compound	space group	theory	result
C12H13N3O2S	#2	r²SCAN+rVV10	field gradient Vzz (S) 2.30 ×10²¹ V/m²; field gradient's asymmetry (S) 0.49; quadrupole coupling size (S) 3.86 MHz; highest NQR line (S) 2.01 MHz
NiSiSe3	#12	r²SCAN+rVV10 shifted to the HSE06 gap	computed onset above band gap 0.49 eV; onset of direct absorption at 10 per μm 3.13 eV; direct absorption at 589 nm 0.00 per μm; efficiency of an ideal solar cell 0.5 μm thick by direct absorption 9.8 %